{"compound": "TiTaMoAl", "space_group": "P4mm, #99", "method": "r2SCAN+SOC", "remark": "doubtful: it includes the strain energy of another functional's geometry", "formation energy from the elements [eV per atom]": -0.31}
{"compound": "BaPb7Si4O16", "space_group": "Pm, #6", "method": "DFT-PBEsol", "formation energy from the elements [eV per atom]": -2.06}
{"compound": "HfRe2S3Se2Te", "space_group": "Cm, #8", "method": "PET-OMAD-S (machine-learned potential)", "remark": "doubtful: it includes the strain energy of another functional's geometry", "formation energy from the elements [eV per atom]": -0.62}
{"compound": "KInGe2O6", "space_group": "C2/c, #15", "method": "r2SCAN+D3(BJ)-ATM", "formation energy from the elements [eV per atom]": -1.94}